## H-adsorbed Mo(100) (θ = 7.6 H/nm², initially adsorbate-free surface), 0.79 nm² cell
r2SCAN+rVV10 results
remark: from a provisional projection; r2SCAN+rVV10's magnetism here may be an artefact
mean H-Mo ICOHP (added H bonded to 2 Mo): -2.20 eV
mean H-Mo bond order ICOBI (added H bonded to 2 Mo): 0.35